V2RhPtH (P4/mmm) by r²SCAN -> colour CIELAB (L*) 83, colour CIELAB (a*) 1, colour CIELAB (b*) 0.00, colour CIELAB (C*) 1
Mg2Pt5Si (Pbam) by r²SCAN -> colour CIELAB (L*) 84, colour CIELAB (a*) 0.00, colour CIELAB (b*) 4, colour CIELAB (C*) 4
YCuSi3 (P2/m) by r²SCAN -> colour CIELAB (L*) 79, colour CIELAB (a*) -1, colour CIELAB (b*) 3, colour CIELAB (C*) 3
CaYNi2P2 (P-3m1) by r²SCAN -> colour CIELAB (L*) 74, colour CIELAB (a*) -14, colour CIELAB (b*) 14, colour CIELAB (C*) 19
La6Os2PtBr3 (C2/m) by r²SCAN+rVV10 -> colour CIELAB (L*) 64, colour CIELAB (a*) 3, colour CIELAB (b*) -5, colour CIELAB (C*) 5
YRhGe (Pnma) by r²SCAN -> colour CIELAB (L*) 73, colour CIELAB (a*) -2, colour CIELAB (b*) 2, colour CIELAB (C*) 3
Mg3PtAu (Fmmm) by r²SCAN -> colour CIELAB (L*) 87, colour CIELAB (a*) 0.00, colour CIELAB (b*) 2, colour CIELAB (C*) 2
Y3Au2Sn4 (C2/m) by r²SCAN -> colour CIELAB (L*) 74, colour CIELAB (a*) 0.00, colour CIELAB (b*) 0.00, colour CIELAB (C*) 0.00
Y6RhPt5 (Immm) by r²SCAN -> colour CIELAB (L*) 76, colour CIELAB (a*) 3, colour CIELAB (b*) 13, colour CIELAB (C*) 14
Ti2CoRh (Fm-3m) by r²SCAN -> colour CIELAB (L*) 76, colour CIELAB (a*) 2, colour CIELAB (b*) -3, colour CIELAB (C*) 4
Ti2TlC (P63/mmc) by r²SCAN -> colour CIELAB (L*) 78, colour CIELAB (a*) -1, colour CIELAB (b*) 7, colour CIELAB (C*) 7
La2Pt3AgSn4 (P-4m2) by r²SCAN -> colour CIELAB (L*) 76, colour CIELAB (a*) -3, colour CIELAB (b*) 11, colour CIELAB (C*) 11
SrMg2Sn2 (P4/nmm) by r²SCAN -> colour CIELAB (L*) 78, colour CIELAB (a*) -5, colour CIELAB (b*) 3, colour CIELAB (C*) 5
Ag2Nb3AsS6 (Amm2) by r²SCAN -> colour CIELAB (L*) 68, colour CIELAB (a*) 2, colour CIELAB (b*) -6, colour CIELAB (C*) 6
BaIrN (P42/mmc) by r²SCAN -> colour CIELAB (L*) 71, colour CIELAB (a*) 4, colour CIELAB (b*) 7, colour CIELAB (C*) 8
Ba2Mg15In2 (R-3m) by r²SCAN -> colour CIELAB (L*) 91, colour CIELAB (a*) 0.00, colour CIELAB (b*) 0.00, colour CIELAB (C*) 0.00
CoAgZn6 (P4/mmm) by r²SCAN -> colour CIELAB (L*) 85, colour CIELAB (a*) -1, colour CIELAB (b*) 1, colour CIELAB (C*) 1
Sc5AgAu4 (P4/mmm) by r²SCAN -> colour CIELAB (L*) 63, colour CIELAB (a*) 17, colour CIELAB (b*) 4, colour CIELAB (C*) 17
Pd8Au2In (C2/m) by r²SCAN -> colour CIELAB (L*) 83, colour CIELAB (a*) 1, colour CIELAB (b*) 4, colour CIELAB (C*) 4
CaMg14Si (Amm2) by r²SCAN -> colour CIELAB (L*) 94, colour CIELAB (a*) 0.00, colour CIELAB (b*) 0.00, colour CIELAB (C*) 0.00
Rh3BSb (P-1) by r²SCAN -> colour CIELAB (L*) 78, colour CIELAB (a*) 1, colour CIELAB (b*) 4, colour CIELAB (C*) 4
Rh8Ir (I4/mmm) by r²SCAN -> colour CIELAB (L*) 93, colour CIELAB (a*) -1, colour CIELAB (b*) 4, colour CIELAB (C*) 4
La4Y3In4 (Immm) by r²SCAN -> colour CIELAB (L*) 80, colour CIELAB (a*) 0.00, colour CIELAB (b*) 2, colour CIELAB (C*) 2
MgZr2Ni (P4mm) by r²SCAN -> colour CIELAB (L*) 81, colour CIELAB (a*) 2, colour CIELAB (b*) 2, colour CIELAB (C*) 3
Ca3CuZn8 (R3m) by r²SCAN -> colour CIELAB (L*) 87, colour CIELAB (a*) -1, colour CIELAB (b*) -1, colour CIELAB (C*) 1
Ca2Zn15Al2 (R-3m) by r²SCAN -> colour CIELAB (L*) 88, colour CIELAB (a*) -2, colour CIELAB (b*) -2, colour CIELAB (C*) 3
Ca3Ir4Ga4 (I-43m) by r²SCAN -> colour CIELAB (L*) 72, colour CIELAB (a*) -3, colour CIELAB (b*) 2, colour CIELAB (C*) 4
LaNiZn (C2/m) by r²SCAN -> colour CIELAB (L*) 79, colour CIELAB (a*) 2, colour CIELAB (b*) -1, colour CIELAB (C*) 2
Hf2Pd9Cu (P4/mmm) by r²SCAN -> colour CIELAB (L*) 81, colour CIELAB (a*) -4, colour CIELAB (b*) -3, colour CIELAB (C*) 5
Zr6AlTe2 (P-62m) by r²SCAN -> colour CIELAB (L*) 79, colour CIELAB (a*) 4, colour CIELAB (b*) 11, colour CIELAB (C*) 12
MgAg5 (R32) by r²SCAN -> colour CIELAB (L*) 96, colour CIELAB (a*) -1, colour CIELAB (b*) 4, colour CIELAB (C*) 4
Ba2RhP (Amm2) by r²SCAN+rVV10 -> colour CIELAB (L*) 71, colour CIELAB (a*) -2, colour CIELAB (b*) -3, colour CIELAB (C*) 3